First-principles data

the reaction HfCp(NH)Cl2* + H* → HfCp(NH)Cl* + HCl* on Hf/N-terminated HfN(100) | harmonic transition-state theory on rev-vdW-DF2 (remark: this method missed its lab check on barriers; the surface itself rearranges; freeing the products takes more than this barrier; only an estimate, as no saddle converged; a reactant or product has no intact minimum) | 200 °C forward rate constant per site at unit coverages, log10(k/s⁻¹): -10.6 | 300 °C forward rate constant per site at unit coverages, log10(k/s⁻¹): -6.5 | 400 °C forward rate constant per site at unit coverages, log10(k/s⁻¹): -3.7
reaction Co(acac)2* → Co(CH3C(O)CHC(CH2)O)(acac)* + H* on Si-terminated CoSi2(111) precovered with 4.7 I per nm², 1.49 nm² cell, acac: acetylacetonate | harmonic transition-state theory on optB88-vdW//rev-vdW-DF2 (remark: the same calculation in rev-vdW-DF2 missed its lab check on clean surfaces' barriers; the layer rearranges into a higher form than its reference, and a lower one may exist; may be too fast, as any rise to the separated fragments isn't counted) | decadic logarithm of the forward rate coefficient in s⁻¹ at 200 °C: 4.7 | decadic logarithm of the forward rate coefficient in s⁻¹ at 300 °C: 5.8 | decadic logarithm of the forward rate coefficient in s⁻¹ at 400 °C: 6.6 | log10 of the reactive sticking coefficient at 300 °C, neglecting site blocking by the layer: -2.6
I loss from SiH2I2* to give SiH2I* and I* on the Si-terminated (110) facet of Mo3Si already carrying 8.9 Cl adatoms per nm², slab cell with a surface area of 1.35 nm² | harmonic transition-state theory on rev-vdW-DF2 (remark: this method missed its lab check on clean surfaces' barriers; it may split as it lands; the layer rearranges into a higher form than its reference, and a lower one may exist) | decadic logarithm of the forward rate coefficient in s⁻¹ at 200 °C: -19.1 | decadic logarithm of the forward rate coefficient in s⁻¹ at 300 °C: -13.7 | decadic logarithm of the forward rate coefficient in s⁻¹ at 400 °C: -9.9
reaction Ni(tmeda)Cl2* → NiCl2* + tmeda* on Al/Ni-terminated NiAl(110) precovered with 11.0 H per nm², 1.64 nm² cell, tmeda: tetramethylethylenediamine | harmonic transition-state theory on rev-vdW-DF2 (remark: this method missed its lab check on clean surfaces' barriers; only an estimate, as no saddle converged; may be too fast, as any rise to the separated fragments isn't counted) | decadic logarithm of the forward rate coefficient in s⁻¹ at 200 °C: 6.0 | decadic logarithm of the forward rate coefficient in s⁻¹ at 300 °C: 7.2 | decadic logarithm of the forward rate coefficient in s⁻¹ at 400 °C: 8.1
*CH3CH → *CH3C + *H on the Si/Ti-terminated Ti5Si3(0001) facet | harmonic transition-state theory on rev-vdW-DF2 (remark: this method missed its lab check on barriers; the program warned about an electronic state) | decadic logarithm of the forward rate coefficient in s⁻¹ at 200 °C: 8.9 | decadic logarithm of the forward rate coefficient in s⁻¹ at 300 °C: 9.6 | decadic logarithm of the forward rate coefficient in s⁻¹ at 400 °C: 10.1 | log10(k_rev/s⁻¹) at 300 °C, per site at unit coverages: -0.1
*Al(CH2CHCH2)(C2H5) → *Al(C2H5) + *CH2CHCH2 on the Al-terminated (10-11) facet of Ni2Al3 | harmonic transition-state theory on optB88-vdW//rev-vdW-DF2 (remark: the same calculation in rev-vdW-DF2 missed its lab check on barriers; the saddle has no imaginary mode on a rigid slab) | decadic logarithm of the forward rate coefficient in s⁻¹ at 200 °C: 12.3 | decadic logarithm of the forward rate coefficient in s⁻¹ at 300 °C: 12.3 | decadic logarithm of the forward rate coefficient in s⁻¹ at 400 °C: 12.3 | log10(k_rev/s⁻¹) at 300 °C, per site at unit coverages: 7.1
cyclo[C(CH2CH3)(SiI3)CHCHCHCH]* + * → cyclo[C(CH2CH3)(SiI2)CHCHCHCH]* + I* on Ni/Si-terminated NiSi(010), Miller indices referred to axes with b < a < c | harmonic transition-state theory on optB88-vdW//rev-vdW-DF2 (remark: the same calculation in rev-vdW-DF2 missed its lab check on barriers; the surface itself rearranges; further bonds break past the saddle) | decadic logarithm of the forward rate coefficient in s⁻¹ at 200 °C: 8.6 | decadic logarithm of the forward rate coefficient in s⁻¹ at 300 °C: 9.5 | decadic logarithm of the forward rate coefficient in s⁻¹ at 400 °C: 10.1 | log10(k_rev/s⁻¹) at 300 °C, per site at unit coverages: -7.0 | reactive sticking coefficient at 300 °C (log10): 0.0
Rh(cyclohexa-1,3-diene)_ads + O_ads → Rh_ads + cyclo[CH(O)CHCH2CH2CHCH]_ads on the (100) facet of rhodium, chd: 1,3-cyclohexadiene | harmonic transition-state theory on RPBE//rev-vdW-DF2 (remark: the saddle is only one stage's, and another may be higher; a lower path, on which other bonds change too, may exist; the barrier may be too low, as DFT didn't follow the whole path; the barrier may be far too high, as the path may not begin at the reactant's lowest pose; DFT didn't follow the whole path) | 200 °C forward rate constant per site at unit coverages, log10(k/s⁻¹): -3.0 | 300 °C forward rate constant per site at unit coverages, log10(k/s⁻¹): -0.3 | 400 °C forward rate constant per site at unit coverages, log10(k/s⁻¹): 1.5 | log10(k_rev/s⁻¹) at 300 °C, per site at unit coverages: 6.4
the reaction CH3CHC* → CH2CHC* + H* on Mo/Si-terminated tetragonal MoSi2(110) | harmonic transition-state theory on rev-vdW-DF2 (remark: this method missed its lab check on barriers) | decadic logarithm of the forward rate coefficient in s⁻¹ at 200 °C: 6.0 | decadic logarithm of the forward rate coefficient in s⁻¹ at 300 °C: 7.1 | decadic logarithm of the forward rate coefficient in s⁻¹ at 400 °C: 7.9 | log10(k_rev/s⁻¹) at 300 °C, per site at unit coverages: 7.2
reaction Pt(CH3)2(cod)* + O* → Pt(cyclo[CH2CH2CHCHCH2CHCHCH])(CH3)2* + OH* on Pt(111), cod: 1,5-cyclooctadiene | harmonic transition-state theory on r2SCAN+rVV10//rev-vdW-DF2 (remark: the same calculation in rev-vdW-DF2 missed its lab check on barriers) | 200 °C forward rate constant per site at unit coverages, log10(k/s⁻¹): 3.1 | 300 °C forward rate constant per site at unit coverages, log10(k/s⁻¹): 5.0 | 400 °C forward rate constant per site at unit coverages, log10(k/s⁻¹): 6.3
the reaction CH3OH* → CH3* + OH* on Al/Ru-terminated RuAl(110) | harmonic transition-state theory on rev-vdW-DF2 (remark: this method missed its lab check on barriers; the path may rise further; only an estimate, as no saddle converged) | decadic logarithm of the forward rate coefficient in s⁻¹ at 200 °C: 5.1 | decadic logarithm of the forward rate coefficient in s⁻¹ at 300 °C: 6.2 | decadic logarithm of the forward rate coefficient in s⁻¹ at 400 °C: 7.0 | log10(k_rev/s⁻¹) at 300 °C, per site at unit coverages: -3.4 | reactive sticking coefficient at 300 °C (log10): -4.2
SiI3(a) → SiI2(a) + I(a) on the Si-terminated (110) face of Mo5Si3 | harmonic transition-state theory on RPBE//rev-vdW-DF2 (remark: the barrier may be too low, as DFT didn't follow the whole path; the saddle is mainly another motion than the bond's breaking) | decadic logarithm of the forward rate coefficient in s⁻¹ at 200 °C: 12.1 | decadic logarithm of the forward rate coefficient in s⁻¹ at 300 °C: 12.2 | decadic logarithm of the forward rate coefficient in s⁻¹ at 400 °C: 12.3 | log10(k_rev/s⁻¹) at 300 °C, per site at unit coverages: 0.9